Calculated properties

Al(Me-amd)(CH3) adsorbed on Al/Cu-terminated η2-CuAl(001) (axes b < c < a), Me-amd: N,N'-dimethylacetamidinate | rev-vdW-DF2 | nearest surface Cu distance from adsorbate Al 2.41 angstrom | shortest Al(adsorbate)–Al(surface) bond length 2.88 angstrom | nearest surface Al distance from adsorbate N 1.99 angstrom | nearest surface Al distance from adsorbate C 2.08 angstrom | maximum Al-C bond length within the adsorbate 2.52 angstrom | d_Al–N of the adsorbed species 1.97 angstrom
AlCpI adsorbed on Al/Cu-terminated θ-CuAl2(101) | rev-vdW-DF2 (remark: some starts fell apart, so it may be short-lived) | nearest surface Cu distance from adsorbate Al 2.29 angstrom | shortest Al(adsorbate)–Al(surface) bond length 2.88 angstrom | nearest surface Al distance from adsorbate C 2.43 angstrom | d_Al–C of the adsorbed species 2.14 angstrom | maximum C–C bond distance in the adsorbate 1.45 angstrom | d_Al–I of the adsorbed species 2.59 angstrom